Simulation summary

Crystal	Symmetry	System	Theory	Result
Nb3In	Pm-3n	Mn substituting for In, 1 in 8	hybrid DFT (HSE06)	electronic density of states near the Fermi level (within about 0.4 eV) 0.914 states/eV per atom
La2Cu6P3	P-62m	-	BEEF-vdW	electronic density of states near the Fermi level (within about 0.4 eV) 0.419 states/eV per atom
ScIn2Ga3N6	Cm	neutral In-on-Ga antisite defect (site 1 of 3), 36 atoms/cell	DFT (r2SCAN)	average outward movement of the atoms coordinating the defect site 0.159 angstrom; maximum host-atom displacement Δr_max 0.166 angstrom
manganese disulfide (MnS2)	P-3m1	-	HSE03	magnetic moment 1.0 μ_B/atom
K2SnSeTe	P-1	-	DD-PBE0	theoretical largest gap near EF 1.501 eV; theoretical E_LUMO − E_HOMO 1.501 eV
VIn7Se8	Pm	intermediate pair configuration	r2SCAN+D3(BJ)-ATM	net spin magnetic moment per cell 4 μ_B; maximum local spin moment 2.030 μ_B; pair association energy (negative favors association) 0.068 eV
Zr6RuBi2	P31m	-	r2SCAN-L	electronic density of states near the Fermi level (within about 0.4 eV) 0.923 states/eV per atom
YSc5InN7	Cm	-	PBE0-1/3	theoretical largest gap near EF 2.857 eV; theoretical E_LUMO − E_HOMO 2.857 eV